Computed values

compound  space group  case  method  remark  surface energy per unit area [J m-2]
Mn2Ni2H (001)  No. 64  -  DFT (r2SCAN)  -  1.9
Zn2AuInO4 (11-20)  No. 187  -  DFT (r2SCAN)  -  1.1
spinel MgAl2Se4 (310)  -  -  r²SCAN+rVV10  -  0.6
InSe (indium monoselenide)  No. 148  (14-50) surface  r²SCAN+rVV10  may be polar  0.4
FeRhAl2 (110)  No. 123  -  DFT (r2SCAN)  -  1.9
Ti6Al2N (211)  No. 139  -  DFT (r2SCAN)  -  2.2
TaReOsAl (110)  No. 216  -  DFT (r2SCAN)  -  2.9
WNiBe (013)  No. 62  spin-restricted  DFT (r2SCAN)  -  3.6
Nb2V3Ge (02-21)  No. 166  -  DFT (PBEsol)  -  2.6
LiH (lithium hydride)  No. 216  (331) surface  r²SCAN+rVV10  may be polar  0.8
Fe6CoPt2 (103)  No. 139  -  DFT (r2SCAN)  -  2.2
FePd6Au (101)  No. 141  -  DFT (r2SCAN)  -  1.6
BaCuTiTe3 (131)  No. 63  -  DFT (PBEsol)  -  0.4
MnFe3 (100)  No. 225  -  DFT (r2SCAN)  -  1.9
Mg4(CN2)N2 (102)  No. 62  -  DFT (r2SCAN)  -  1.3
Mn22PdB6  Fm-3m  (111) surface  DFT (r2SCAN)  -  2.0